single Hf atom on freestanding pristine monolayer MoSe2 in the 1H phase by HSE06+rVV10 on r²SCAN+rVV10 geometries (remark: the same calculation in r2SCAN+rVV10 missed its lab check; a lower state that displaces an atom of the sheet isn't counted) -> depth of the deepest binding site below the free-atom energy (positive if bound) 4.33 eV
one Ir atom on suspended single-layer 1H-MoTe2 with one O substituting for Te on the upper side by HSE06+rVV10 on r²SCAN+rVV10 geometries (remark: the same calculation in r2SCAN+rVV10 missed its lab check) -> depth of the deepest binding site below the free-atom energy (positive if bound) 5.17 eV, energy of the lowest-energy site referenced to the adatom on the pristine sheet -1.81 eV
one Li atom on a free-standing 1H-TaS2 monolayer with a top-bottom S vacancy pair at the closest possible separation by RPBE on rev-vdW-DF2 geometries (remark: the same calculation in r2SCAN+rVV10 missed its lab check; a lower state that displaces an atom of the sheet isn't counted; a site away from the opening is lower) -> depth of the deepest binding site below the free-atom energy (positive if bound) 2.77 eV, energy of the lowest-energy site referenced to the adatom on the pristine sheet 0.49 eV
single Rh atom on a free-standing 1H-MoS2 sheet one layer thick, with one S vacancy on its upper face, stretched 6% biaxially by rev-vdW-DF2 on r²SCAN+rVV10 geometries (remark: the same calculation in r2SCAN+rVV10 missed its lab check) -> depth of the deepest binding site below the free-atom energy (positive if bound) 5.54 eV, saddle-point energy for passing through, measured from the free-atom limit -4.19 eV, energy of the lowest-energy site referenced to the adatom on the pristine sheet -1.80 eV, energy of the penetration transition state referenced to the adatom on the pristine sheet -0.45 eV
Mo (Im-3m, cubic), Al-F complex (substitutional Al and off-center substitutional F on two Mo sites), 108 atoms in the defect-free supercell by PBEsol on rescaled r²SCAN geometries (remark: the same calculation in r2SCAN missed its lab check on indium's pairs in Cu and Ag; may include binding to the vacancy beside F) -> binding energy of the lowest-energy configuration found (positive = attractive) 0.294 eV
Ir (Fm-3m, cubic), Al_Ir + N_i defect complex, 4.22 Å pair in a 108-site cell, 1 host atom common to both first shells, N–Ir coordination number 4 by RPBE on rescaled r²SCAN geometries (remark: not checked against measurements; the interaction reaches far, so further shells and periodic images may matter) -> binding energy (positive for attraction) 0.076 eV
one Cr atom on an ideal, vacancy-free hexagonal bilayer SiO2 film (free-standing) by RPBE on r²SCAN+rVV10 geometries (remark: the same calculation in r2SCAN+rVV10 missed its lab check) -> depth of the deepest binding site below the free-atom energy (positive if bound) -0.17 eV, saddle-point energy for passing through, measured from the free-atom limit 1.19 eV
lone iridium atom on a free-standing one-layer 1H-NbS2 membrane with one missing S atom in the top face by rev-vdW-DF2 (remark: the same calculation in r2SCAN+rVV10 missed its lab check) -> depth of the deepest binding site below the free-atom energy (positive if bound) 6.56 eV, saddle-point energy for passing through, measured from the free-atom limit -4.74 eV, energy of the Ir atom at its global minimum site, bulk Ir as reference 1.15 eV, energy of the penetration transition state referenced to bulk Ir 2.97 eV, energy of the lowest-energy site referenced to the adatom on the pristine sheet -0.64 eV, energy of the penetration transition state referenced to the adatom on the pristine sheet 1.18 eV
Zn single atom on suspended monolayer h-BN with a single V_N defect by RPBE on r²SCAN+rVV10 geometries (remark: the same calculation in r2SCAN+rVV10 missed its lab check) -> depth of the deepest binding site below the free-atom energy (positive if bound) 0.03 eV, saddle-point energy for passing through, measured from the free-atom limit 3.68 eV, energy of the lowest-energy site referenced to the adatom on the pristine sheet -0.13 eV, energy of the penetration transition state referenced to the adatom on the pristine sheet 3.58 eV
intermetallic CuAl2 (I4/mcm, tetragonal), Ti_Al + C_i defect complex, θ phase structure, 96-site supercell, 4.03 Å apart, sharing no host neighbours, C beside 4 Al by r2SCAN (remark: not checked against measurements; the interaction reaches far, so further shells and periodic images may matter) -> binding energy (positive for attraction) -0.281 eV
one Pt atom on free-standing graphene with a single C vacancy by rev-vdW-DF2 on r²SCAN+rVV10 geometries (remark: the same calculation in r2SCAN+rVV10 missed its lab check) -> depth of the deepest binding site below the free-atom energy (positive if bound) 7.41 eV, saddle-point energy for passing through, measured from the free-atom limit -4.18 eV, energy of the lowest-energy site referenced to the adatom on the pristine sheet -5.55 eV, energy of the penetration transition state referenced to the adatom on the pristine sheet -2.33 eV
one Al atom on a free-standing 1H-MoTe2 monolayer with a top-bottom Te vacancy pair at the closest possible separation by RPBE on r²SCAN+rVV10 geometries (remark: the same calculation in r2SCAN+rVV10 missed its lab check) -> depth of the deepest binding site below the free-atom energy (positive if bound) 2.66 eV, energy of the lowest-energy site referenced to the adatom on the pristine sheet -1.73 eV